First-principles data

Compound; Symmetry; System; Theory; Remark; Result
Hf2S; P63/mmc; Fe substituting for Hf, 1 in 16; DFT-HSE06; -; "near-Fermi-level density of states (DOS, window half-width ≈ 0.4 eV) 0.239 states/eV per atom; spin polarization near the Fermi level -7.06 %; total spin magnetic moment of the cell 3.533 Bohr magnetons; largest local spin magnetic moment μ_spin 3.506 Bohr magnetons"
hexagonal Ta4InC2As; P-6m2; -; DFT-r2SCAN; -; "cell parameter a 3.250 angstrom; unit-cell edge length c 13.04 angstrom"
hexagonal HfRh3Ge2 (10-10); P63/mmc; 11.0 Å thin film; DFT-HSE06; -; workfunction 4.61 eV
HRhS2; -; P_S center (4-fold site) in a sheet, 1/16 substitution; LAK; doubtful; workfunction 5.71 eV
orthorhombic Y2Rh3PdGa4; C222; -; DFT-PBEsol; -; "cell parameter a 5.822 angstrom; lattice constant b 5.846 angstrom; unit-cell edge length c 10.28 angstrom"
trigonal Al4PAs3 (11-20); P3m1; 6.0 Å thin film; DFT-HSE06; -; calculated bandgap 1.75 eV
rhombohedral Rh3Cu3S8; R-3m; P_S center (next to 1 Cu and 3 Rh), 12.5% P doping; mTASK; -; near-Fermi-level density of states (DOS, window half-width ≈ 0.4 eV) 0.630 states/eV per atom
tetragonal NbRh2Pt; P4/mmm; -; DFT (LDA); -; near-Fermi-level density of states (DOS, window half-width ≈ 0.4 eV) 0.592 states/eV per atom